LDA gives trigonal K₄SeSO₆ in No. 156 (remark: doubtful: it includes the strain energy of another functional's geometry) an energy of mixing from K2SO3 and K2SeO3 in the P-3m1 structure of 1.426 meV/atom.